[r2SCAN] Nb10ZnAl4 (P2/m): magnetic moment = 0.00 Bohr magnetons per atom
[r2SCAN] Sr3SbBr3 (P21/m): magnetic moment = 0.00 Bohr magnetons per atom
[PBEsol] hcp magnesium: magnetic moment = 0.00 Bohr magnetons per atom
[PBEsol] La7PmBi7IO32 (P1) (remark: 4f moments left out): magnetic moment = 0.00 Bohr magnetons per atom